First-principles data

[PW91] Cr3CN2 (space group P-3m1): near-Fermi-level density of states (DOS, window half-width ≈ 0.4 eV) = 0.788 states/eV per atom, degree of spin polarisation around E_F = 48.60 %, maximum atom-resolved spin moment = 2.317 Bohr magnetons
[PBEsol] ordered FeS0.5Se0.5 (space group P21/m, #11), uniaxially strained by -3% along [100]: maximum atom-resolved spin moment = 2.584 Bohr magnetons
[rev-vdW-DF2] MoSeTe (space group P3m1, #156), -0.75% equibiaxial strain in (0001): strain energy E_s = 1.596 meV atom⁻¹, mean in-plane normal stress in the tension-positive convention = -1.397 GPa
[PBE] La5YO9 (space group P3m1, #156), [0001], [1-100] shear strain component = +2.25%: strain energy E_s = 1.503 meV atom⁻¹, τ_shear = 1.341 GPa
[PBEsol] HfZrO4 (space group Pmmn), -3% biaxial strain in the (001) plane: calculated direct gap E_g,dir = 4.394 eV
[PBE0] wurtzite Si0.5Ge0.5 (space group P63mc, #186), +2.4% equibiaxial strain in (11-20): calculated band gap = 1.42 eV; vs expt.: Si0.5Ge0.5 (alloy, amorphous): optical gap = 1.45 eV (film, hydrogenated a-Si,Ge:H, about 50 at.% Ge, glow discharge, Tauc plot)
[PBEsol] Sr3ReH7 (space group P63/mmc, #194), uniaxially strained by +3% along [0001]: volume per atom = 15.2 Å³/atom
[MACE-MPA-0 (machine-learned potential)] Pb3Ti2SnO9 (space group P4/mmm, #123): formation energy per atom = -2.12 eV per atom
[rev-vdW-DF2] PbZnSSe (space group P3m1, #156): formation energy per atom = -0.51 eV per atom
[r2SCAN] HfTa2ZrSi4 (space group Pmm2): longest Si bond length in the first coordination shell = 3.047 Å
[PBEsol] SiCO4 (space group P2), -3.6% biaxial strain in the (010) plane: mean in-plane normal stress in the tension-positive convention = -10.16 GPa
[r2SCAN] In3AlN4 (space group Pm), on the lattice of In3GaN4: average nearest-neighbor distance = 2.036 Å, ⟨d⟩ from the Al site to its 4 NNs = 1.959 Å
[PBE] ordered Sn0.75Si0.25C (space group Amm2, #38), Ima2 site ordering: formation energy per atom = 0.60 eV per atom
[PBE] 2H-SiC (space group P63mc), -3% uniaxial strain along [1-100], other dimensions held: total (electronic + ionic) dielectric constant = 10.4; vs expt.: unstrained SiC (4H, P63mc): static permittivity = 10
[RPBE] cubic perovskite CaZrO3, under 1.5 GPa: effective mass of electrons = 0.53 mₑ
[revPBE+D3] Mg3Cd4HgSe8 (space group Pm, #6), -1% equibiaxial strain in (010): volume per atom = 27.1 Å³/atom
[PBE] ScPb2NbO6 (space group Amm2, #38), -4.5% equibiaxial strain in (100) (remark: doubtful): effective mass of electrons = 1.27 mₑ
[PBEsol] TaN (space group P63mc, #186): near-Fermi-level density of states (DOS, window half-width ≈ 0.2 eV) = 0.212 states/eV per atom
[PBE] ErNiGe3 (space group Cmmm, #65): volume per atom = 18.0 Å³/atom
[PBEsol] CuPt-ordered In0.5Ga0.5As (space group R3m, #160), -1.2% equibiaxial strain in (0001): lattice constant a = 4.105 Å, c-axis length = 20.56 Å, density ρ = 5.551 g/cc, average nearest-neighbor distance = 2.489 Å, minimum first-shell distance around Ga = 2.444 Å, longest Ga bond length in the first coordination shell = 2.494 Å
[PBE] Sn2GeSiO8 (space group Pmmm, #47), [010], [100] shear strain component = +1.5%: calculated direct gap E_g,dir = 1.172 eV
[HSE06@PBE] Pb2SeSO6 (space group Pm, #6), -1% equibiaxial strain in (010): calculated direct gap E_g,dir = 4.130 eV
[PBEsol] Fe3NiN (space group Pm-3m, #221), under 6 GPa: degree of spin polarisation around E_F = -44.50 %, maximum atom-resolved spin moment = 1.805 Bohr magnetons
[PET-OMat-S (machine-learned potential)] ordered W0.375Mo0.625N (space group C2/m, #12), uniaxially strained by +2% along [001]: strain energy E_s = 5.556 meV atom⁻¹, uniaxial normal stress (compression negative) = 8.436 GPa